According to RPBE, linnaeite (Co₃S₄) (+1.5% equibiaxial strain in (001)) has a density of states within about 0.4 eV of the Fermi energy of 0.693 states/eV per atom.